Formula & Space group & Case & Theory & Result \\
\hline
K2NaNi3O6 & P-1 & temperature: 300 & Boltzmann equation in PET-OMat, on a structure that the potential relaxed and DFT didn't & mean phonon thermal conductivity κph at 300 K from the Peierls-Boltzmann equation with a learned interatomic potential 2.38 W/m·K; MLIP-BTE average κ_lat at 300 K with no isotope scattering 2.40 W/m·K; average phonon broadening relative to mode frequency at 300 K from the BTE with a machine-learning force field 2.80 %; off-diagonal fraction κOD/κL at 300 K (phonon Boltzmann transport, MLFF) 26.00 %; relative weight of the four-phonon channel in the scattering of phonons that carry heat, from MLIP-based Boltzmann transport at 300 K 12.0 %; phonon MFP at 50% of cumulative κL at 300 K from the Boltzmann transport equation with an MLIP 5.9 nm \\
tetragonal Zn2GeSiN4 & I-4 & - & DFT-r2SCAN & mean atomic volume 10.8 Å3/atom \\